Simulation summary

RuAs$_{4}$ (space group P2$_{1}$/c, monoclinic), ε$_{biax}$ = +2% in the (100) plane / GGA-PBE / volume per atom: 19.7 Å³/atom
Cu$_{3}$ScSe$_{3}$ (space group R$\bar{3}$, rhombohedral), P = 5 GPa / mBJ / calculated VBM–CBM gap: 1.14 eV